A C atom (in C9H22N3, which has no bond to the surface; bonded to H, N and 2 C; one of 2 alike) of reacted N,N'-diisopropyl-N'',N''-dimethylguanidine (turned into C9H22N3 (with H from the slab, with no bond to the surface)) on α-cristobalite SiO2(101) surface with 4.9 single silanol groups per nm² (adsorbate coverage of 0.61 per nm²) was studied in PBEsol ΔSCF on r²SCAN+rVV10 geometries (remark: not checked against measurements; other products may be lower), where its core-level C 1s binding-energy shift (relative to C bonded to H, N and 2 C in gaseous Hguan, a mean over 2 such atoms) equals 0.94 eV.
A C atom (bonded to 3 H and C; one of 2 alike) of intact adsorbed Mg(EtCp)2 on hydroxylated α-Al2O3(0001), with 15.3 bridging OH per nm² (coverage 0.73 per nm²) was studied in PBEsol ΔSCF on r²SCAN+rVV10 geometries (remark: not checked against measurements; partly dissociated, with a bond stretched by over 18%), where its core-level C 1s binding-energy shift (relative to C bonded to 3 H and C in gaseous Mg(EtCp)2, a mean over 2 such atoms) equals -2.13 eV.
Within PBEsol ΔSCF on r²SCAN+rVV10 geometries, a C atom (in C8H20N2OTa; bonded to N and 3 C) of the adsorbed product of the step O-Ta(NtBu)(NEt2)2* + H2O → O-Ta(NtBu)(NEt2)(OH)* + HNEt2 (earlier: Ta(NtBu)(NEt2)3 binds at O-H and loses NEt2 as HNEt2) on hydroxylated monoclinic HfO2(-111) surface (2.3 terminal OH/nm², 2.3 bridging OH/nm²) (adsorbate coverage of 0.76 per nm²) (remark: not checked against measurements; the product may have lower forms) is found to have a core-level C 1s binding-energy shift (relative to C bonded to N and 3 C in gaseous Ta(NtBu)(NEt2)3) of -0.22 eV.